## Cr3Hf2ZrN6 (space group #38), [010]–[100] shear strain: +4.5%
DFT (PBEsol) results
density of states within about 0.4 eV of the Fermi level: 0.344 states/eV per atom
spin polarisation near the Fermi level: 7.19 %
largest spin moment on one atom: 2.538 μB
energy relative to the unstrained cell: 8.796 meV/atom
shear stress: 6.201 GPa

## CsBaI3 (space group #221), fixed CsPbI3 cell
DFT-LDA results
calculated band gap: 3.3 eV

## RbLi4La (space group P6/mmm), -1% uniaxial strain along [0001]
MACE-MPA-0 (machine-learned potential) results
remark: doubtful: it relaxed to a cell whose proportions differ from the given one's by over 8%; without LO-TO splitting
top optical phonon: 263 cm⁻¹

## ScTaO4 (space group #119)
HSE06 hybrid DFT results
calculated smallest direct gap: 4.469 eV

## GeScBiTe4 (space group #67)
DFT (PBEsol) results
energy of formation: -0.4 eV per atom

## PbSrTi2O6 (space group #99)
r2SCAN meta-GGA results
volume: 12 Å³ per atom

## MgSiO3 (space group R32)
DFT (PBE) results
elastic constant C33: 438.7 GPa
elastic constant C44: 119.0 GPa

## Al3As2Sb (space group #156), -0.75% uniaxial strain parallel to [0001]
PET-MAD-S 1.6 (machine-learned potential) results
energy relative to the unstrained cell: 0.518 meV/atom
uniaxial stress, positive in tension: -0.870 GPa